Simulation summary

| crystal | symmetry | theory | mean spin splitting at the Fermi level in r2SCAN [meV] |
|---|---|---|---|
| SnGaLi | P63mc | r2SCAN with spin-orbit coupling | 16 |
| Pd4Rh5Ti2Mg | Pmm2 | r2SCAN with spin-orbit coupling | 17 |